Formula & Space group & System & expt. & Method & Result \\
\hline
Zr$_3$SiC & Cmcm, no. 63 & (010) surface & - & r²SCAN & electron work function 4.51 eV \\
Ba4PtZn3 & Pmm2 & - & - & r²SCAN & bulk modulus K 22 GPa \\
Sr$_6$CdHf(BO$_3$)$_6$ & R$\bar{3}$, no. 148 & (02$\bar{2}$1) surface & - & r²SCAN & surface energy σ 0.98 J/m² \\
Ga$_3$AsTe$_2$Se & Cm, no. 8 & (20$\bar{1}$) surface & - & r2SCAN+rVV10 & surface energy σ 0.56 J/m² \\
Bi$_2$MgTe$_4$ & R$\bar{3}$m, no. 166 & - & - & rev-vdW-DF2 & mass density 6.94 g/cc; E$_{hull}$ (compound itself excluded from the hull) 6 meV/atom \\
Ni7B3 & P63mc & - & - & r2SCAN, with independent particles & extinction coefficient k of the film at 365 nm 2.25; film refractive index at 365 nm 2.20 \\
Y2NS & R-3m & - & - & r²SCAN & magnetization M 0.00 μ_B/atom \\
Ag3TaSe4 & P-43m & - & - & r2SCAN+rVV10 & static relative permittivity 5.5 \\
Sr4ZrN4 & P-1 & - & - & r²SCAN & largest principal value of the r2SCAN BTE lattice thermal conductivity tensor at 300 K 3.30 W/m·K \\
CsSmSe4 & P4/nbm & - & - & r2SCAN+rVV10 & bulk modulus K 39 GPa \\
BiAsTe3 & P21/m & - & - & optB86b-vdW & magnetization M 0.00 μ_B/atom \\
Sr$_2$CaP$_2$ & Cmc2$_1$, no. 36 & - & - & r2SCAN+rVV10 & BTE-calculated LTC along the a axis at 300 K using r2SCAN 2.34 W/m·K; lattice thermal conductivity along the b axis at 300 K (BTE, r2SCAN) 1.74 W/m·K; lattice thermal conductivity along the c axis at 300 K (BTE, r2SCAN) 1.79 W/m·K; mean free path above which phonons carry half of the heat at 300 K (Boltzmann transport, r²SCAN) 40.5 nm; isotope-pure κ$_{ph}$ at T = 300 K, averaged over directions (BTE, r2SCAN) 1.96 W/m·K; four-phonon (4ph) share of scattering among the phonons responsible for heat transport at 300 K from the Peierls–Boltzmann equation in r2SCAN 5.0 % \\
T′-Pr2CuO4 & I4/mmm & - & - & r2SCAN+U & formation energy per atom -2.85 eV atom⁻¹ \\
WSb$_{14}$O$_{24}$ & P1, no. 1 & - & - & a calculation of effective masses (r2SCAN on HSE06's structure, without spin-orbit coupling) & DOS effective mass of electrons m$_{de}$ 3.43 m_e; hole DOS mass 11.47 m_e; ⟨m$_h$*⟩ 38.52 m_e; minimum energy separation to the next conduction band for states near the CBM 0.12 eV; lightest principal electron mass 1.71 m_e; maximum directional electron effective mass 4.85 m_e \\
Li2BeSiS4 & Pc & - & - & r²SCAN & bulk modulus K 53 GPa \\
FeGa & R-3m & - & - & r²SCAN & magnetization M 1.18 μ_B/atom \\
zinc selenide (ZnSe) & P6$_2$22, no. 180 & - & - & Boltzmann transport at a constant relaxation time (r2SCAN's bands fitted to HSE06's, with spin-orbit coupling) & peak thermoelectric power factor (PF) for electrons at 600 K with a constant relaxation time of 10 fs 3.8 μW/(cm K²); n-type PF_max (best axis, 600 K, τ = 10 fs) 3.9 μW/(cm K²); p-type power factor maximised over carrier concentration at 600 K for a 10 fs scattering time 26.9 μW/(cm K²); (S²σ)_max for hole doping along the highest-PF axis (CRTA, τ = 10 fs, T = 600 K) 52.9 μW/(cm K²); inertial (conductivity) effective mass at 10²¹ holes/cm³ and 600 K 0.63 m_e; Seebeck coefficient at 600 K and a hole concentration of 10²¹ cm⁻³ in the constant relaxation time approximation 52.3 uV/K \\
Rb$_2$KInF$_6$ & Fm$\bar{3}$m, no. 225 & - & - & r²SCAN & formation energy per atom -2.98 eV atom⁻¹ \\
Mn$_5$Co$_6$Si & Immm, no. 71 & - & - & GGA-PBEsol & phonon-limited electrical resistivity at 300 K in the lowest-resistivity direction 24.64 μΩ cm \\
Cs$_2$PdAg$_2$ & Immm, no. 71 & - & - & r²SCAN & elastic shear modulus 12 GPa; Young's modulus (Y) 31 GPa \\
YInS$_3$ & P2$_1$/m, no. 11 & - & - & HSE & p-type Fermi surface complexity factor calculated with the HSE06 hybrid functional 1.7; hole mass m$_h$ along the lowest-mass direction with the HSE06 hybrid functional 0.82 m_e; HSE06 hole effective mass along the heaviest direction 2.36 m_e; smallest HSE06 direct gap between the top two valence bands near the band edge 0.09 eV; assured N$_v$*K* for holes (HSE06) 1.1; assured DOS mass m$_d$* for holes from HSE06 1.44 m_e \\
alpha-Al$_4$SiC$_4$ & - & - & density 3.03 g/cm³ (hexagonal) & r2SCAN+rVV10 & mass density 3.04 g/cc; E$_{hull}$ (compound itself excluded from the hull) 51 meV/atom; cohesive energy per atom 5.82 eV atom⁻¹ \\
Sm$_2$Ir$_2$Cu & Immm, no. 71 & - & - & r2SCAN, quasi-harmonic to first order & direction-averaged linear expansion coefficient α$_L$(300 K) computed with the r2SCAN functional 10.62 10⁻⁶/K; r2SCAN average linear TEC in the range 300–1000 K 10.9 10⁻⁶/K; average Grüneisen parameter at 300 K (r2SCAN) 1.96; isochoric temperature derivative of pressure at 300 K from r2SCAN 3.99 MPa/K \\
Zn2Sn2Sb3As & C2 & - & - & r2SCAN+rVV10 & BTE-calculated LTC along the a axis at 300 K using r2SCAN 11.04 W/m·K; lattice thermal conductivity along the b axis at 300 K (BTE, r2SCAN) 10.93 W/m·K; lattice thermal conductivity along the c axis at 300 K (BTE, r2SCAN) 10.91 W/m·K; mean free path above which phonons carry half of the heat at 300 K (Boltzmann transport, r²SCAN) 200.6 nm; isotope-pure κ$_{ph}$ at T = 300 K, averaged over directions (BTE, r2SCAN) 11.15 W/m·K; four-phonon (4ph) share of scattering among the phonons responsible for heat transport at 300 K from the Peierls–Boltzmann equation in r2SCAN 11.9 % \\